Simulation summary

| Compound | Space group | System | Functional | Remark | Result |
|---|---|---|---|---|---|
| orthorhombic MgGeN₂(010) surface | - | N-terminated, with MgGe beneath | r2SCAN meta-GGA | - | filled surface states above valence top 0.27 eV; empty surface states below conduction bottom 0.30 eV; tensile surface stress averaged over directions -0.4 N/m |
| C₅H₁₀ErNO₈(102̄) surface | P2₁, #4 | terminated by H (out of HO), with H, O (out of 3 O), H₂N (out of H₄NO), half a layer of C, CH, H, H (out of CHO), O (out of HO₂), HO (out of HO₂), CO (out of CHO), half a layer of C, H₂O (out of H₄NO), 2 O (out of 3 O), Er, C, O (out of HO) and HO beneath | r2SCAN+rVV10 | 4f levels left out | filled surface states above valence top 0.20 eV; tensile surface stress averaged over directions -0.1 N/m |
| magnesium iridium oxide Mg₃IrO₆ | R3̄, #148 | (112̄0) facet, terminated by half a layer of Mg, with O beneath | r2SCAN meta-GGA | - | filled surface states above valence top 0.33 eV; tensile surface stress averaged over directions -0.3 N/m |
| potassium iron oxide K₄Fe₂O₅ | P2₁/c, #14 | (100) facet, K-terminated, with O beneath | r2SCAN+U | - | filled surface states above valence top 0.12 eV; empty surface states below conduction bottom 0.47 eV; tensile surface stress averaged over directions 0.6 N/m |
| strontium calcium oxide SrCa₂O₃ | P3̄m1, #164 | (213̄2) facet, SrCa₂O₃-terminated, with SrCa₂O₃ beneath | r2SCAN meta-GGA | - | filled surface states above valence top 0.23 eV; empty surface states below conduction bottom 0.65 eV; tensile surface stress averaged over directions 0.8 N/m |
| MoNb₁₅O₄₀F(101̄) surface | C2, #5 | O-terminated, with Nb (out of NbO), O, O (out of NbO), Nb (out of NbO), O, O (out of NbO), O, Nb (out of NbO), O, O (out of NbO), O and Nb beneath | r2SCAN meta-GGA | - | filled surface states above valence top 0.78 eV; tensile surface stress averaged over directions 2.1 N/m |
| rocksalt CaSe(210) surface | Fm3̄m, #225 | terminated by half a layer of CaSe, with CaSe beneath | r2SCAN+rVV10 | - | filled surface states above valence top 0.12 eV; tensile surface stress averaged over directions 0.6 N/m |
| K₂Be(SeO₄)₂·2H₂O(100) surface | P2₁/c, #14 | O-terminated, with O and H beneath | r2SCAN meta-GGA | - | filled surface states above valence top 0.56 eV; tensile surface stress averaged over directions 0.2 N/m |
| BaSeF(110) surface | C2/m, #12 | Ba-terminated, with F beneath | r2SCAN+rVV10 | - | filled surface states above valence top 0.18 eV; tensile surface stress averaged over directions 0.3 N/m |
| Cs2Ni(NO3)4 | P-1 | (010) surface, ending in O (out of 3 O) over N, 2 O (out of 3 O) and O | r2SCAN+U | - | filled surface states above valence top 0.42 eV; tensile surface stress averaged over directions 0.0 N/m |
| ordered Ga₀.₅Al₀.₅F₃(011̄2) surface | R3̄, #148 | F-terminated, with 2 F beneath | r2SCAN meta-GGA | - | filled surface states above valence top 2.16 eV; empty surface states below conduction bottom 0.24 eV; tensile surface stress averaged over directions 0.6 N/m |
| Sr₂MnP₃O₁₁(010) surface | P2₁/c, #14 | terminated by Sr (out of SrMnPO₃), with O, O (out of PO₃), O, PO₂ (out of PO₃), MnPO (out of SrMnPO) and 2 O beneath | r2SCAN+U | - | filled surface states above valence top 0.35 eV; empty surface states below conduction bottom 0.27 eV; tensile surface stress averaged over directions 1.2 N/m |